{"compound": "TaMo3", "space_group": "Immm", "method": "GGA-PBEsol", "softest optical mode frequency at q = 0 (negative if unstable) [cm^-1]": 165.7}
{"compound": "SnFr2Cl4", "space_group": "I4/mmm", "method": "GGA-PBEsol", "softest optical mode frequency at q = 0 (negative if unstable) [cm^-1]": -28.52, "average ε∞": 4.071, "orientationally averaged refractive index in the long-wavelength limit": 2.018}
{"compound": "AuCa2N", "space_group": "R-3m", "method": "GGA-PBEsol", "softest optical mode frequency at q = 0 (negative if unstable) [cm^-1]": 76.37}
{"compound": "ZrAgPO5", "space_group": "C2/c", "method": "SevenNet-l3i5 (machine-learned potential)", "softest optical mode frequency at q = 0 (negative if unstable) [cm^-1]": 23.15}
{"compound": "hexagonal CoMnGe", "space_group": "P6_3/mmc", "method": "BEEF-vdW", "softest optical mode frequency at q = 0 (negative if unstable) [cm^-1]": 94.37}
{"compound": "Ag2Ti", "space_group": "P6/mmm", "method": "PET-OMat-S (machine-learned potential)", "softest optical mode frequency at q = 0 (negative if unstable) [cm^-1]": 35.94}
{"compound": "ordered La3As1.5P0.5", "space_group": "Cm", "method": "r²SCAN", "softest optical mode frequency at q = 0 (negative if unstable) [cm^-1]": 60.00}
{"compound": "IrRuMnNb", "space_group": "F-43m", "system": "(111) in-plane biaxial strain of +0.5%", "method": "PET-OMat-S (machine-learned potential)", "softest optical mode frequency at q = 0 (negative if unstable) [cm^-1]": 156.9}
{"compound": "BiSr2Cs2As", "space_group": "P4mm", "method": "r²SCAN", "softest optical mode frequency at q = 0 (negative if unstable) [cm^-1]": 26.52, "lattice thermal conductivity at room temperature, averaged over x, y and z [W/m-K]": 0.625, "300 K lattice thermal conductivity (LTC) transverse to the c axis [W/m-K]": 0.735, "c-axis lattice thermal conductivity at room temperature [W/m-K]": 0.406, "directionally averaged lattice thermal conductivity at room temperature without isotope scattering [W/m-K]": 0.626}
{"compound": "ordered Mg0.5Cd0.5S0.5Se0.5", "space_group": "Pmm2", "system": "(010) in-plane biaxial strain of +0.8%", "method": "GGA-PBEsol", "softest optical mode frequency at q = 0 (negative if unstable) [cm^-1]": 62.96, "lattice thermal conductivity at room temperature, averaged over x, y and z [W/m-K]": 8.155, "directionally averaged lattice thermal conductivity at room temperature without isotope scattering [W/m-K]": 8.424}
{"compound": "Ag2GaBO4", "space_group": "I-4", "system": "+1.5% biaxial strain in the (001) plane", "method": "HSE", "softest optical mode frequency at q = 0 (negative if unstable) [cm^-1]": 74.95}
{"compound": "LiAuRb2Se2", "space_group": "C2/m", "method": "r²SCAN", "softest optical mode frequency at q = 0 (negative if unstable) [cm^-1]": 25.59, "average ε∞": 3.544, "orientationally averaged refractive index in the long-wavelength limit": 1.883}
{"compound": "orthorhombic WO3", "space_group": "Pbcn", "system": "under an applied pressure of 6 GPa", "method": "r²SCAN", "softest optical mode frequency at q = 0 (negative if unstable) [cm^-1]": -83.40}
{"compound": "ordered Cd0.2Hg0.8S0.4Se0.6", "space_group": "R3m", "method": "r²SCAN", "softest optical mode frequency at q = 0 (negative if unstable) [cm^-1]": 16.26}
{"compound": "TlCd2PN4", "space_group": "Pmn2_1", "method": "r²SCAN", "softest optical mode frequency at q = 0 (negative if unstable) [cm^-1]": 67.82}
{"compound": "CuTa2", "space_group": "I4/mmm", "method": "HSE", "softest optical mode frequency at q = 0 (negative if unstable) [cm^-1]": 98.43}
{"compound": "beta-MnB", "system": "(100) in-plane biaxial strain of -2%", "method": "r²SCAN", "softest optical mode frequency at q = 0 (negative if unstable) [cm^-1]": 257.9}
{"compound": "Si2CSn", "space_group": "Fmm2", "system": "+3% biaxial (010) strain at constant perpendicular cell length", "method": "GGA-PBEsol", "softest optical mode frequency at q = 0 (negative if unstable) [cm^-1]": 125.6}
{"compound": "AlIrTa", "space_group": "I4mm", "method": "GGA-PBEsol", "softest optical mode frequency at q = 0 (negative if unstable) [cm^-1]": 137.3, "e-ph resistivity at room temperature (I ∥ ab) [micro-ohm cm]": 33.70, "phonon-limited resistivity along the c axis at room temperature [micro-ohm cm]": 22.07, "electron-phonon coupling constant λ": 0.526, "electronic mean free path at room temperature [nm]": 4.947}
{"compound": "SiC", "space_group": "I212121", "method": "r²SCAN", "softest optical mode frequency at q = 0 (negative if unstable) [cm^-1]": 252.0}
{"compound": "ordered Hg0.5Cd0.5S0.5Te0.5", "space_group": "P3m1", "method": "GGA-PBEsol", "softest optical mode frequency at q = 0 (negative if unstable) [cm^-1]": 24.11}
{"compound": "solid hydrogen peroxide (HO)", "system": "(110) in-plane biaxial strain of +2.4%", "method": "r2SCAN+D3(BJ)", "softest optical mode frequency at q = 0 (negative if unstable) [cm^-1]": 91.04}
{"compound": "AlBN2", "space_group": "P-4m2", "system": "under an applied pressure of 5 GPa", "method": "GGA-PBEsol", "softest optical mode frequency at q = 0 (negative if unstable) [cm^-1]": 424.2, "lattice thermal conductivity at room temperature, averaged over x, y and z [W/m-K]": 142.4, "300 K lattice thermal conductivity (LTC) transverse to the c axis [W/m-K]": 151.4, "c-axis lattice thermal conductivity at room temperature [W/m-K]": 124.4, "directionally averaged lattice thermal conductivity at room temperature without isotope scattering [W/m-K]": 145.8}
{"compound": "Pt3Hg2", "space_group": "P-3m1", "method": "HISS", "softest optical mode frequency at q = 0 (negative if unstable) [cm^-1]": 29.87}